DFT results

Crystal & Symmetry & System & Theory & γ_surf [J m-2] \\
\hline
VMnFeGa & F-43m & (110) surface, film thickness 6.0 Å & PET-OMat-S (machine-learned potential) & 2.12 \\